Calculated properties

InGaV2O8 (space group C2/m); WC (remark: doubtful: it includes the strain energy of another functional's geometry); energy of mixing from InVO4 and GaVO4 in the Cmcm structure: -0.877 meV/atom